Q: What does r²SCAN give for Nb migration by the vacancy mechanism in Ti2CN [I41/amd] (an ordered alloy, on Ti's site, paired with a vacancy of Ti)?
A: The niobium Bader net charge in the minimum-energy state is 2.00 e, the μ(Nb) in the lowest-energy state is 0 μB, the relaxation volume in the lowest-energy state is 0.8 Å³, the minimum Nb-N distance in the ground state is 2.10 Å and the minimum Nb-C distance in the ground state is 2.12 Å.

Q: What does r²SCAN give for Nb<sub>Si</sub> in WSi<sub>2</sub> (tungsten disilicide) [No. 139]?
A: The net Bader charge of niobium is 1.02 e, the μ(Nb) is 0 μB, the relaxation volume is 9.3 Å³, the minimum Nb-Si distance is 2.63 Å and the minimum Nb-W distance is 2.65 Å.